DFT results

## wurtzite GaN, Fe-N pair (Fe$_\text{Ga}$–N$_\text{i}$), q = 0, point group Cs
DFT-r2SCAN results
nitrogen–nitrogen bond distance in the defect centre: 1.325 Å
total spin magnetic moment: 4 μ_B